{"formula": "C₇H₃N₃O₄", "sg": "Pbcn", "xc": "r2SCAN+rVV10", "effective electron mass in the a direction [mₑ]": 1.7, "b-axis electron effective mass [mₑ]": 7.6, "effective mass of electrons along the crystallographic c axis [mₑ]": 10}
{"formula": "RbThBS₄", "sg": "P2₁/m", "xc": "r2SCAN shifted to the HSE06 gap", "principal refractive index at 589 nm (axis nearly normal to the ab plane)": 2.29, "refractive index n_b at 589 nm": 2.39, "n (λ = 589 nm, E at 4° to a)": 2.45}
{"formula": "CsSmGeSe4", "sg": "P212121", "xc": "r2SCAN+rVV10", "B/G": 1.99, "longitudinal speed of sound [km s⁻¹]": 2.75, "transverse speed of sound [km s⁻¹]": 1.51, "average acoustic velocity [km s⁻¹]": 1.68, "Debye temperature T_D [K]": 159, "theoretical minimum κ_L [W/(m K)]": 0.33}
{"formula": "Zr₆CoZn₂", "sg": "P6̄2m", "xc": "DFT (r2SCAN)", "ħω_p [eV]": 2.75, "root-mean-square Fermi velocity [×10⁵ m/s]": 2.22, "ρλ [×10⁻¹⁶ Ω m²]": 17.6, "minimum plasma frequency [eV]": 1.85, "largest principal value of ω_p [eV]": 3.98, "ρλ product along the best axis [×10⁻¹⁶ Ω m²]": 10.2}
{"formula": "MnZn₁₃", "sg": "C2/m", "xc": "DFT (r2SCAN)", "V_zz at the Mn nucleus [×10²¹ V/m²]": -1.53, "EFG asymmetry parameter η at the Mn site": 0.26, "magnitude of e²qQ/h at the Mn site [MHz]": 12.2, "highest nuclear quadrupole resonance frequency of manganese [MHz]": 3.61}
{"formula": "Sr₂BiScO₆", "sg": "R3̄", "xc": "DFT (r2SCAN)", "electron density-of-states effective mass [mₑ]": 1.3, "effective DOS N_c (T = 300 K) [cm⁻³]": 3.9e+19, "energy separation between the two lowest conduction bands [eV]": 3.23, "effective mass of holes [mₑ]": 2.6, "density of states effective mass of holes [mₑ]": 10, "effective density of states in the valence band at room temperature [cm⁻³]": 8.1e+20}
{"formula": "ordered Cs₀.₅Na₂.₅Sb", "sg": "Immm", "xc": "r2SCAN+rVV10", "electron density-of-states effective mass [mₑ]": 0.15, "effective DOS N_c (T = 300 K) [cm⁻³]": 1.5e+18, "energy separation between the two lowest conduction bands [eV]": 0.91, "effective mass of holes [mₑ]": 0.88, "density of states effective mass of holes [mₑ]": 2.3, "effective density of states in the valence band at room temperature [cm⁻³]": 8.9e+19}
{"formula": "MgNiF₅", "sg": "P2₁/c", "xc": "r2SCAN+U", "c-axis hole effective mass [mₑ]": 4.7, "hole eff. mass (b direction) [mₑ]": 12}
{"formula": "AgInGeS₄", "sg": "I4̄", "xc": "r2SCAN+rVV10", "effective mass of holes in the a–b plane [mₑ]": 2.2, "c-axis hole effective mass [mₑ]": 1.7}
{"formula": "Rb₂ZnSi₂O₆", "sg": "C222₁", "xc": "DFT (r2SCAN)", "n(Rb 4p) per atom summed over filled states": 6.0, "centre of gravity of the occupied Rb 4p states with respect to the top of the valence band [eV]": -8.91, "n(Zn 3d) per atom summed over filled states": 9.9, "centre of gravity of the occupied Zn 3d states with respect to the top of the valence band [eV]": -3.69, "n(Si 3p) per atom summed over filled states": 0.9, "centre of gravity of the occupied Si 3p states with respect to the top of the valence band [eV]": -4.22}
{"formula": "Ba3MoN4", "sg": "Pbca", "xc": "r2SCAN shifted to the HSE06 gap", "RI (long-wavelength limit)": 2.34, "electronic contribution to the dielectric constant": 5.49, "index of refraction n for 589 nm light": 2.49, "optical birefringence (λ → ∞)": 0.055, "birefringence Δn at 589 nm": 0.067, "Abbe's number": 11}
{"formula": "Rb2LiCaCl5", "sg": "Cmc21", "xc": "hybrid DFT (HSE06)", "calculated direct band gap [eV]": 6.56, "calculated band gap with SOC [eV]": 6.54}
{"formula": "Ca₂InBi₄", "sg": "I4/mmm", "xc": "r2SCAN+rVV10", "worst-axis resistivity scaling figure of merit ρ_0 × λ [×10⁻¹⁶ Ω m²]": 29.2}
{"formula": "CuMgMn₃O₈", "sg": "C2/m", "xc": "r2SCAN+U", "convex hull distance ΔE_hull [meV per atom]": 64, "density [g/cm³]": 4.43}
{"formula": "BaPtAg", "sg": "P6̄m2", "xc": "DFT (r2SCAN)", "remark": "metallic, and in good metals electrons carry most of the heat", "B/G": 3.14, "longitudinal speed of sound [km s⁻¹]": 3.01, "transverse speed of sound [km s⁻¹]": 1.42, "average acoustic velocity [km s⁻¹]": 1.60, "Debye temperature T_D [K]": 158, "theoretical minimum κ_L [W/(m K)]": 0.36}
{"formula": "Cu2MnSnTeSe3", "sg": "Cm", "case": "119Sn Mössbauer spectrum", "xc": "r2SCAN+rVV10", "Sn isomer shift relative to CaSnO₃ or SnO₂ [mm/s]": 1.97, "QS(Sn) [mm/s]": 0.24, "V_zz at the Sn nucleus [×10²¹ V/m²]": -2.87, "EFG asymmetry parameter η at the Sn site": 0.27}
{"formula": "C12H10Cl2NNaO5", "sg": "P-1", "xc": "r2SCAN+rVV10", "elastic stiffness constant C45 [GPa]": -5.9, "elastic stiffness constant C46 [GPa]": 2.2, "elastic stiffness constant C56 [GPa]": -4.2}
{"formula": "ZnGaAl₆", "sg": "P4/mmm", "xc": "DFT (r2SCAN)", "remark": "metallic, and in good metals electrons carry most of the heat", "B/G": 2.45, "longitudinal speed of sound [km s⁻¹]": 5.86, "transverse speed of sound [km s⁻¹]": 3.01, "average acoustic velocity [km s⁻¹]": 3.37, "Debye temperature T_D [K]": 400, "theoretical minimum κ_L [W/(m K)]": 1.0}
{"formula": "Ca₄PdAu₂", "sg": "R3̄m", "xc": "DFT (r2SCAN)", "N(E_F) [per eV per atom]": 0.62}
{"formula": "SrMgGaSn₂", "sg": "I4̄m2", "xc": "DFT (r2SCAN)", "average Sr Bader charge [e]": 1.40, "average Mg Bader charge [e]": 1.52, "average Ga Bader charge [e]": -0.40, "average Sn Bader charge [e]": -1.26}
{"formula": "GaGeSbSe", "sg": "P3m1", "xc": "r2SCAN+rVV10", "energy spacing of the two uppermost valence bands [eV]": 0.23}
{"formula": "silver metaborate", "sg": "C2/c", "xc": "r2SCAN+rVV10", "elastic stiffness constant C44 [GPa]": 3.7, "elastic stiffness constant C55 [GPa]": 60.1, "elastic stiffness constant C66 [GPa]": 16.0, "elastic stiffness constant C15 [GPa]": 51.9, "elastic stiffness constant C25 [GPa]": 10.4, "elastic stiffness constant C35 [GPa]": -57.4}
{"formula": "FrTl₅Cl₆", "sg": "C2/m", "xc": "r2SCAN+rVV10", "cell volume per atom [Å^3/atom]": 33.8}
{"formula": "BaAuN", "sg": "C2/m", "xc": "r2SCAN+rVV10", "average Ba Bader charge [e]": 1.39, "average Au Bader charge [e]": -0.70, "average N Bader charge [e]": -0.69}
{"formula": "LuRhPo", "sg": "F4̄3m", "xc": "DFT (r2SCAN)", "ħω_p [eV]": 1.02, "root-mean-square Fermi velocity [×10⁵ m/s]": 4.49, "ρλ [×10⁻¹⁶ Ω m²]": 225}
{"formula": "Y₂Sc₆O", "sg": "I4/mmm", "xc": "DFT (r2SCAN)", "average atomic basin volume of yttrium from Bader analysis [Å³]": 27.1, "average atomic basin volume of scandium from Bader analysis [Å³]": 24.6, "average atomic basin volume of oxygen from Bader analysis [Å³]": 12.7}
{"formula": "AgMoSbO₆", "sg": "P3̄1c", "xc": "DFT (r2SCAN)", "ΔH_f [eV atom⁻¹]": -1.44}
{"formula": "Lu₄PuN₅", "sg": "I4/mmm", "xc": "DFT (r2SCAN)", "N(E_F) [per eV per atom]": 0.049}
{"formula": "ordered PbZr₀.₅Ti₀.₅O₃", "sg": "R3m", "xc": "r2SCAN shifted to the HSE06 gap", "energy at which direct absorption first reaches 1 per micrometre [eV]": 3.97, "calculated absorption onset relative to the band gap [eV]": 0.09, "energy at which direct absorption first reaches 10 per micrometre [eV]": 4.54, "direct optical absorption coefficient α at λ = 589 nm [per μm]": 0.00, "ideal PCE at 0.5 μm absorber thickness (direct transitions only) [%]": 0.0}
{"formula": "ScTe₂", "sg": "C2/m", "xc": "r2SCAN+rVV10", "worst-axis resistivity scaling figure of merit ρ_0 × λ [×10⁻¹⁶ Ω m²]": 260}
{"formula": "CuZrSnS₄", "sg": "Imma", "xc": "hybrid DFT (HSE06)", "calculated band gap with SOC [eV]": 0.00}
{"formula": "Rb2CuBr5", "sg": "I4mm", "xc": "r2SCAN+rVV10", "effective mass of conduction electrons within the a–b plane [mₑ]": 1.6, "effective mass of electrons along the crystallographic c axis [mₑ]": 27}